Simulation summary

- SiFCH3* → SiCH3* + F* on Mo(110): r2SCAN+rVV10//rev-vdW-DF2 (remark: not checked against measurements) ΔE of reaction with adsorbates at infinite separation -0.66 eV
- CCHCCHCHO* → CCHCCHCO* + H* on Ru(0001): r2SCAN+rVV10//rev-vdW-DF2 (remark: not checked against measurements) ΔE of reaction with adsorbates at infinite separation -0.39 eV
- methyl-functionalized amorphous SiO2 (model of SiOCH) with 2.8 Si-CH3/nm² and 1.4 OH/nm², reaction OH* + HexSH → C6H13S* + H2O (HexSH = hexanethiol), 1.45 nm² cell: HSE06-D3(BJ)//r2SCAN+rVV10 (remark: not checked against measurements; one patch of a glass that a learned potential made; the slab may have a lower form) ΔE_rxn (separated reactants → adsorbed products) -0.23 eV, energy of the separated products relative to the separated reactants 0.11 eV, energy cost of desorbing the volatile by-product 0.35 eV